First-principles data

monoclinic zinc metastannate (ZnSnO3) (space group C2/m); MACE-MPA-0 (machine-learned potential); bulk elastic modulus 112 GPa